Computed values

MACE-MPA-0 (machine-learned potential) gives tetragonal Ba₄Hf₃PbO₁₂ (space group P4/mmm, #123) an atomic volume of 15 Å³ per atom.
MACE-MPA-0 (machine-learned potential) predicts that orthorhombic Nb₂Pd₃ (space group Immm, #71) (+3% [010] uniaxial strain) has an atomic volume of 16 Å³ per atom.
PET-OMat-S+D3(BJ) (machine-learned potential) gives CdZn2Te3 (space group P3m1) an atomic volume of 30 Å³ per atom.
GGA-PBEsol gives Rb2NaTlI4 (space group P2/m) an atomic volume of 43 Å³ per atom.
GGA-PBEsol predicts that trigonal Ba₂SrIn₂ (space group P3̄m1, #164) has an atomic volume of 41 Å³ per atom.
optB88-vdW predicts that Hf2W3 (space group R-3m) has an atomic volume of 18 Å³ per atom.
mBEEF predicts that orthorhombic Hf₃TiIr₄ (space group Imm2, #44) ((100) biaxial strain, ε = -1%) has an atomic volume of 16 Å³ per atom.
PET-OMat-S (machine-learned potential) gives orthorhombic Mg₂Zn₂S₃Te (space group Amm2, #38) an atomic volume of 24 Å³ per atom.
SevenNet-l3i5 (machine-learned potential) gives hexagonal NiTaP₂ (space group P6₃/mmc, #194) an atomic volume of 14 Å³ per atom.
HSE06 hybrid DFT predicts that cubic Sr₂AlVO₆ (space group Fm3̄m, #225) has an atomic volume of 11 Å³ per atom.
EAM (force field) gives TaPt5 (space group Cmmm) (at 2 GPa) an atomic volume of 15 Å³ per atom.
DFT-LDA predicts that triclinic SeTe₂ (space group P1, #1) ((001) biaxial strain, ε = +0.5%) has an atomic volume of 29 Å³ per atom.
DFT-LDA gives Na2GeBr2Cl2 (space group Cmmm) an atomic volume of 24 Å³ per atom.
GGA-PBEsol predicts that cubic Ta₂TiIr (space group Fm3̄m, #225) has an atomic volume of 16 Å³ per atom.
PET-MAD-S 1.6 (machine-learned potential) gives Al4P2AsSb (space group Pmm2) an atomic volume of 23 Å³ per atom.
optPBE-vdW predicts that BaAu2Te2 (space group P-3m1) has an atomic volume of 33 Å³ per atom.